We ran transition-state theory on r2SCAN+rVV10 on HfCl4 adsorbed on a full inhibitor layer of butyl(dimethylamino)dimethylsilane (bound by SiMe2(nBu)(NMe2) + H* → SiC6H15* + C2H7N; 2.5 per nm²), less one molecule per cell, on amorphous HfO2 with 6.7×10¹⁴ OH/cm² (lateral cell area: 1.19 nm²) (remark: not checked against measurements; one patch of a glass that a learned potential made; with estimated vibrations) and found that its Arrhenius activation energy of molecular desorption (250 °C) is 1.62 eV, its log10 of the prefactor of molecular desorption in s⁻¹ (250 °C) is 17.6, its log10 of the rate constant of molecular desorption in s⁻¹ (150 °C) is -1.8, its log10 of the rate constant of molecular desorption in s⁻¹ (250 °C) is 1.9 and its log10 of the rate constant of molecular desorption in s⁻¹ (350 °C) is 4.4.

We ran r2SCAN+rVV10 on the reaction Hf(MeCp)2Me2 → C14H19Hf* + H* (by C-H scission; Hf(MeCp)2Me2 = dimethylbis(methylcyclopentadienyl)hafnium) at a full inhibitor layer of (dimethylamino)trimethylsilane (bound by SiMe3(NMe2) → SiC5H14N* + ½ H2; 1.9 per nm²) on clean ruthenium (0001) surface (lateral cell area: 1.57 nm²) (remark: not checked against measurements; the inhibitors move aside, over an unknown barrier) and found that its transition-state energy (relative to the separated reactants) is 0.66 eV, its activation barrier (from the adsorbed state) is 1.41 eV, its shift of the transition-state energy by the inhibitor (inhibited less uninhibited surface, each at its best site) is 3.38 eV and its reaction energy (from the separated reactants to the adsorbed products) is -0.13 eV.

When the reaction O-H* + Ru(EtCp)2 → O-Ru(EtCp)* + EtCpH (Ru(EtCp)2 = bis(ethylcyclopentadienyl)ruthenium) at a full inhibitor layer of (dimethylamino)dimethyl(3,3,3-trifluoropropyl)silane (bound by SiMe2(C2H4CF3)(NMe2) + H* → SiC5H10F3* + C2H7N; 2.1 per nm²), less one molecule per cell, on amorphous SiO2 with 4.1 OH per nm² (1.45 nm² cell, gas at 10 Pa) is calculated with transition-state theory on ωB97M-V//r2SCAN+rVV10 (remark: not checked against measurements; one patch of a glass that a learned potential made; the slab has a lower form; with estimated vibrations), the Arrhenius activation energy of desorption of the gaseous product (250 °C) is 1.24 eV and the log10 of the rate constant of desorption of the gaseous product in s⁻¹ (250 °C) is 8.5.

We ran optB88-vdW//r2SCAN+rVV10 on an inhibitor layer of phenol (bound by phenol → C6H5O* + ½ H2) on clean TiN(100) surface (lateral cell area: 1.78 nm²) (remark: r2SCAN+rVV10 missed its lab check on layers' densities and losses; its electronic state is in doubt) and found that its saturation coverage (until sites run out or further molecules gain over 1.3 eV less than the first) is 5.6 molecules per nm².

When the reaction Ru(acac)3 → Ru(acac)2* + acac* (Ru(acac)3 = tris(acetylacetonato)ruthenium) on bare W(110) (1.48 nm² cell, gas at 10 Pa) is calculated with transition-state theory on rev-vdW-DF2//r2SCAN+rVV10 (remark: this method missed its lab check on sticking probabilities; a higher saddle may lie on the way; a lower path may exist; a structure isn't fully relaxed; crowded by its periodic images; the adsorbed molecule has a nearly broken bond), the Arrhenius activation energy of the reaction from the adsorbed state (250 °C) is 1.48 eV, the log10 of the rate constant of the reaction from the adsorbed state in s⁻¹ (250 °C) is 0.7 and the log10 of the forward rate per site in s⁻¹, ignoring the reverse reaction (250 °C) is 0.7.

When the reaction [C2HN3]H* + RuO4 → [C2HN3]ORuO2(OH)* at a full inhibitor layer of 1,2,4-triazole (bound by triazole → C2H2N3* + ½ H2; 5.4 per nm²) on bare Cu(111) (1.48 nm² cell, gas at 10 Pa) is calculated with transition-state theory on optB88-vdW//r2SCAN+rVV10 (remark: not checked against measurements; from a constrained structure, not a true saddle; with estimated vibrations), the log10 of the rate constant of the reaction from the adsorbed state in s⁻¹ (250 °C) is -0.8.